First-principles data

Task: estimate the r2SCAN+rVV10 result for a free-standing (-111) slab of monoclinic (P21/c) ZrO2 with 5 cation layers (1×2 cell, bare) (remark: not checked against measurements; the k-mesh can miss a band edge).
Answer: electron affinity (from the bulk band edge, mean of both faces) 3.01 eV

Q: What does r²SCAN give for a Ga atom (neighbours O at 1.86, 1.92, 1.95, 1.96 and 2.07 Å; nearest metal Ga at 2.87 Å; 4.39 Å from the defect) at interstitial H (charge 0; as a hydroxyl; nearest metals Ga at 2.1 Å, Ga at 2.4 Å, Ga at 2.6 Å, Ga at 2.9 Å and Ga at 3.4 Å) in amorphous Ga2O3 (remark: not checked against measurements; a learned potential made the glass; this method's Ga and In couplings were 30 to 70% too small in two measured radicals; the isotropic part lacks core polarization; this form is never the stable one in HSE06)?
A: The isotropic ⁶⁹Ga hyperfine coupling is 30.9 MHz, the principal ⁶⁹Ga hyperfine value (smallest in size) is 29.2 MHz, the principal ⁶⁹Ga hyperfine value (middle in size) is 30.3 MHz and the principal ⁶⁹Ga hyperfine value (largest in size) is 33.3 MHz.

Task: estimate the RPBE//r2SCAN+rVV10 result for the etch step *WCl3 + *Cl → WCl4(g) (the W is an adatom, and takes Cl from the terrace) on W(110) bearing 3.5 terrace Cl per nm² (1.13 nm² cell) (remark: not checked against measurements; a higher saddle may lie on the way).
Answer: activation barrier 0.67 eV

Task: estimate the r2SCAN with semicore states result for an O atom (bonded to 1 In and 2 Ga at 1.85 to 2.16 Å) in amorphous In-Ga oxide (In:Ga = 1:5) (defect-free, quenched sample 2) (remark: such values missed their lab check; a learned potential made the glass).
Answer: quadrupole coupling C_Q of ¹⁷O 5.67 MHz

Q: What does RPBE at r2SCAN's lattice give for Si-site C paired with Si-site Ti in beta-Si3N4 in No. 176 (charge 0, Cs symmetry)?
A: The mean distance from C to 2 N neighbours (for the defect's C) is 1.493 Å.

Q: What does rev-vdW-DF2 give for the ruthenium (0001) surface with adsorbed NO (1.02 nm² cell) (remark: lies above a mixture of thinner and denser layers in rev-vdW-DF2)?
A: The mean adsorption energy per adsorbate (negative if bound) (5.9 per nm²) is -2.68 eV.

Q: What does CCSD(T)//ωB97X-D3(BJ) give for the gas-phase dissociative ionization e⁻ + Si(vinyl)F3 → SiF3 + C2H3⁺ + 2 e⁻ (remark: not checked against measurements)?
A: The thermochemical threshold energy at 0 K is 13.27 eV.

Task: estimate the HISS result for V_O with 2 added F near the a-HfO2/a-In3GaZn2O8 interface (0.1 Å into the amorphous HfO2 from interface 1) (remark: one site in one model; a lower structure may be missing; not checked against measurements).
Answer: passivation reaction energy (negative if exothermic) exchanging atoms with F2 molecules (Fermi level at mid-gap of amorphous In3GaZn2O8) -5.29 eV and passivation reaction energy (negative if exothermic) from 2 HF, releasing H2 (Fermi level at mid-gap of amorphous In3GaZn2O8) 0.79 eV

Task: estimate the LDA result for a 5-layer stack of WSe2 in AbA CaC BcB CaC AcA stacking (sites lettered from the bottom, anions in capitals) (remark: not checked against measurements).
Answer: lattice constant (fixed at the lone layer's) 3.252 Å, electrostatic potential step (vacuum above minus below) 66.6 mV and out-of-plane 2D polarization (positive upward) 0.590 pC/m

Task: estimate the DD-r2SCAN + one-dimensional multiphonon theory with HSE06 coupling result for Hf-site Hg in monoclinic HfO2 (net spin 0 μB at charge +2 and 1 μB at charge +1) (remark: the host also self-traps holes; such values missed their lab check badly, and real capture can be far faster).
Answer: direct multiphonon capture cross-section at 300 K (hole capture at charge +1) 6.7e-18 cm²

Q: What does HSE06 give for CH substituting for S in freestanding monolayer 2H-WS2 (remark: a lower bound, as the guest's own compounds aren't counted; not checked against measurements)?
A: The formation energy when neutral (W-rich, with C from graphite and H from H2 gas) is 1.34 eV and the formation energy when neutral (S-rich, with C from graphite and H from H2 gas) is 2.71 eV.

Q: What does CCSD(T)//ωB97X-D3(BJ) give for the gas-phase dissociation VMe2 → VMe + CH3 (remark: not checked against measurements)?
A: The bond dissociation energy at 0 K is 2.54 eV.

Q: What does HSE06 give for yttrium- and titanium-doped Pca2_1 HfO2 with the two dopants on 12.5% and 6.25% of the cation sites respectively and 3.12% of the O sites vacant for charge compensation (stress-free, one quasi-random Hf26Y4Ti2O62 cell, single domain, axis 1 the long one and 3 along the polarization as counted from fluorite) (remark: not checked against measurements; the polar phase is strongly distorted)?
A: The piezoelectric constant d33 is -0.8 pm/V, the piezoelectric constant d31 is -1.8 pm/V, the piezoelectric constant d32 is -0.6 pm/V, the piezoelectric constant d15 is -0.1 pm/V, the piezoelectric constant d24 is 8.1 pm/V and the piezoelectric constant d33,f of a clamped film (along c) is -1.44 pm/V.

Task: estimate the PBE0-D3(BJ)/SMD//B3LYP-D4 result for Ga-N bond oxidation in an aqueous medium with H2O2 as the oxidizing agent (GaN represented by a Ga(OH)2(H2O)-NH2 cluster) (3 further explicit waters, etchant at 1 mol/L, multistep oxidation) (remark: this method missed its lab check; the metal has fewer neighbors than in many solids, so may react far more easily than its film; the metal may hold too few waters; ωB97M-V's barriers on metals are below measured ones).
Answer: Gibbs energy barrier at 25 °C (largest rise from the reactants or any minimum reached first) 148.5 kJ/mol and log10 of the Eyring rate per bond in s⁻¹ (25 °C, 1 mol/L of etchant) -13.2

Task: estimate the r2SCAN+rVV10 result for AlMe3 adsorbed on amorphous SiO2 with 4.1 Si-CH3 per nm² (coverage 0.69 per nm², intact) (remark: not checked against measurements; one small patch, and a learned potential made the glass; at best metastable, as a reacted form is lower in r2SCAN+rVV10).
Answer: adsorption energy (against half a free Al2Me6 molecule) -0.25 eV

Task: estimate the PBEsol (partly with r2SCAN force constants) + T-matrix and Boltzmann transport result for B-site Fe in c-BN (neutral, 5 unpaired electrons) (remark: the same calculation in r2SCAN missed its lab check; leaves out scattering by the defect's spin or reorientation).
Answer: threshold defect concentration (lowering the lattice thermal conductivity at 300 K by 10%) 3.1e+18 cm⁻³ and threshold defect concentration (lowering the lattice thermal conductivity at 300 K by 50%) 6.1e+19 cm⁻³